At the r2SCAN level, CuIr2Te4 (Fd-3m) shows a plasma energy of 2.27 eV, an RMS Fermi velocity of 2.77 ×10⁵ m/s and a ρ·λ of 28.5 ×10⁻¹⁶ Ω m². At the r2SCAN level, Zn5Al7 (Pmm2) shows a plasma energy of 9.22 eV, an RMS Fermi velocity of 12.5 ×10⁵ m/s, a ρ·λ of 7.84 ×10⁻¹⁶ Ω m², a ħω_p,min of 8.66 eV, an ωp,max of 9.69 eV and a figure of merit ρλ along the optimal transport axis of 7.34 ×10⁻¹⁶ Ω m². At the r2SCAN level, Ba4Zn3Si (Pmm2) shows a plasma energy of 2.22 eV, an RMS Fermi velocity of 3.09 ×10⁵ m/s, a ρ·λ of 32.9 ×10⁻¹⁶ Ω m², a ħω_p,min of 1.29 eV, an ωp,max of 3.11 eV and a figure of merit ρλ along the optimal transport axis of 18.0 ×10⁻¹⁶ Ω m². At the r2SCAN level, La8MgCo2 (C2/m) shows a plasma energy of 2.18 eV, an RMS Fermi velocity of 2.45 ×10⁵ m/s, a ρ·λ of 28.2 ×10⁻¹⁶ Ω m², a ħω_p,min of 1.86 eV, an ωp,max of 2.60 eV and a figure of merit ρλ along the optimal transport axis of 21.4 ×10⁻¹⁶ Ω m². At the r2SCAN level, Ti2CrNiIr2Al2 (P-4m2) shows a plasma energy of 2.69 eV, an RMS Fermi velocity of 2.83 ×10⁵ m/s, a ρ·λ of 20.4 ×10⁻¹⁶ Ω m², a ħω_p,min of 2.61 eV, an ωp,max of 2.84 eV and a figure of merit ρλ along the optimal transport axis of 18.4 ×10⁻¹⁶ Ω m². At the r2SCAN level, Mg4Au2Ga (R-3m) shows a plasma energy of 6.33 eV, an RMS Fermi velocity of 9.46 ×10⁵ m/s, a ρ·λ of 12.2 ×10⁻¹⁶ Ω m², a ħω_p,min of 5.53 eV, an ωp,max of 6.70 eV and a figure of merit ρλ along the optimal transport axis of 11.0 ×10⁻¹⁶ Ω m². According to r2SCAN, V4CrRu5 (P4/mmm) has a plasma energy of 3.07 eV, an RMS Fermi velocity of 2.42 ×10⁵ m/s, a ρ·λ of 14.9 ×10⁻¹⁶ Ω m², a ħω_p,min of 1.71 eV, an ωp,max of 3.56 eV and a figure of merit ρλ along the optimal transport axis of 11.2 ×10⁻¹⁶ Ω m². At the r2SCAN level, Ni5GeSb (P4/mmm) shows a plasma energy of 4.05 eV, an RMS Fermi velocity of 3.76 ×10⁵ m/s, a ρ·λ of 12.3 ×10⁻¹⁶ Ω m², a ħω_p,min of 3.79 eV, an ωp,max of 4.51 eV and a figure of merit ρλ along the optimal transport axis of 9.96 ×10⁻¹⁶ Ω m². At the r2SCAN level, CaCu2AgAs2 (P-3m1) shows a plasma energy of 3.46 eV, an RMS Fermi velocity of 4.12 ×10⁵ m/s, a ρ·λ of 19.0 ×10⁻¹⁶ Ω m², a ħω_p,min of 2.06 eV, an ωp,max of 3.98 eV and a figure of merit ρλ along the optimal transport axis of 15.4 ×10⁻¹⁶ Ω m². At the r2SCAN level, Ba4YMg5 (P4/mmm) shows a plasma energy of 3.19 eV, an RMS Fermi velocity of 4.36 ×10⁵ m/s, a ρ·λ of 22.4 ×10⁻¹⁶ Ω m², a ħω_p,min of 2.60 eV, an ωp,max of 3.44 eV and a figure of merit ρλ along the optimal transport axis of 18.8 ×10⁻¹⁶ Ω m². According to r2SCAN, Nb2CrMn (P4/mmm) has a plasma energy of 5.68 eV, an RMS Fermi velocity of 6.22 ×10⁵ m/s, a ρ·λ of 10.0 ×10⁻¹⁶ Ω m², a ħω_p,min of 5.46 eV, an ωp,max of 5.78 eV and a figure of merit ρλ along the optimal transport axis of 9.61 ×10⁻¹⁶ Ω m². At the r2SCAN+U level, NaCu3F6 (Cmmm) shows a plasma energy of 1.15 eV, an RMS Fermi velocity of 1.18 ×10⁵ m/s, a ρ·λ of 46.7 ×10⁻¹⁶ Ω m², a ħω_p,min of 0.90 eV, an ωp,max of 1.35 eV and a figure of merit ρλ along the optimal transport axis of 31.8 ×10⁻¹⁶ Ω m². At the r2SCAN+rVV10 level, Pt2Bi3Te (P-3m1) shows a plasma energy of 4.54 eV, an RMS Fermi velocity of 6.72 ×10⁵ m/s, a ρ·λ of 17.9 ×10⁻¹⁶ Ω m², a ħω_p,min of 3.93 eV, an ωp,max of 4.81 eV and a figure of merit ρλ along the optimal transport axis of 16.3 ×10⁻¹⁶ Ω m². At the r2SCAN level, La2Ni3IrP4 (P-4m2) shows a plasma energy of 3.11 eV, an RMS Fermi velocity of 4.71 ×10⁵ m/s, a ρ·λ of 26.1 ×10⁻¹⁶ Ω m², a ħω_p,min of 2.72 eV, an ωp,max of 3.29 eV and a figure of merit ρλ along the optimal transport axis of 22.6 ×10⁻¹⁶ Ω m². According to r2SCAN, ScZrCo10 (Pmmm) has a plasma energy of 3.87 eV, an RMS Fermi velocity of 2.98 ×10⁵ m/s, a ρ·λ of 12.7 ×10⁻¹⁶ Ω m², a ħω_p,min of 3.48 eV, an ωp,max of 4.46 eV and a figure of merit ρλ along the optimal transport axis of 11.3 ×10⁻¹⁶ Ω m². At the r2SCAN+rVV10 level, La4SnBiN (Cmcm) shows a plasma energy of 2.11 eV, an RMS Fermi velocity of 3.32 ×10⁵ m/s, a ρ·λ of 38.4 ×10⁻¹⁶ Ω m², a ħω_p,min of 1.47 eV, an ωp,max of 2.39 eV and a figure of merit ρλ along the optimal transport axis of 30.4 ×10⁻¹⁶ Ω m².